Calculated properties

| formula | space group | system | method | result | experiment |
|---|---|---|---|---|---|
| stannite Cu2CdSiTe4 | - | - | r²SCANh | net magnetization 0.00 Bohr magnetons per atom | - |
| Zr5BSb3 | No. 193 | (21-30) slab | r2SCAN | surface energy σ 1.30 J/m2 | - |
| Sr2MnZrO6 | No. 225 | - | HSE06 | maximum local moment m_max 2.57 μ_B; magnetisation μ_0M 0.00 T; min(E_non-FM) − E_FM -14 meV per magnetic atom | - |
| Li9Nb14S28 | No. 2 | - | r²SCAN, for its lowest face | surface formation energy per unit area 0.36 J/m2; Φ 3.31 eV | - |
| CaCu3Al2 | No. 191 | (11-20) slab | r2SCAN | electron work function 3.96 eV | - |
| MgPtIn | No. 62 | (101) slab | r²SCAN+rVV10 | electron work function 3.91 eV | - |
| zinc blende GeSi | - | - | HSE06 | computed smallest direct band-gap energy E_g,dir 2.50 eV; computed SOC-corrected band gap 1.04 eV; calculated density 3.91 g/cm3; energy relative to competing phases 18 meV/atom | Si0.5Ge0.5 (alloy, amorphous): optical gap 1.45 eV (film, hydrogenated a-Si,Ge:H, about 50 at.% Ge, glow discharge, Tauc plot) |
| Hf7SiO16 | No. 1 | - | r²SCAN+rVV10 | calculated density 9.56 g/cm3; energy relative to competing phases 94 meV/atom; cohesive energy 7.73 eV atom⁻¹ | - |
| AgZnGaSe3 | Cm | - | HSE06 | computed band gap 1.10 eV | - |
| CuIn2AsTe2 | I-4m2 | (001) surface | HSE06, as a correction to r²SCAN+rVV10 | IP (HSE06) 5.06 eV; E_vac − E_CBM (HSE06, most stable face) 4.43 eV | - |
| Ba2LaCu2CoO7 | Pmmm | - | r2SCAN | net magnetization 0.00 Bohr magnetons per atom | - |
| CaNb4O11 | No. 182 | - | HSE06 | computed smallest direct band-gap energy E_g,dir 4.32 eV | - |
| D8m W5Si3 | - | (111) slab | LDA | surface energy σ 2.83 J/m2 | - |
| Co7IrPd24 | Pm-3m | - | r2SCAN | maximum local moment m_max 2.36 μ_B; magnetisation μ_0M 0.61 T; unsigned degree of spin polarisation at E_F 50 %; min(E_non-FM) − E_FM 29 meV per magnetic atom | - |
| CaGe4O9 | P321 | neutral O vacancy, O-rich | r2SCAN | formation energy 2.83 eV | - |
| Y2Ni3Zn | R-3m | - | r2SCAN | calculated density 7.27 g/cm3; energy relative to competing phases 70 meV/atom; cohesive energy 4.29 eV atom⁻¹; density of states at the Fermi energy 0.61 per eV per atom | - |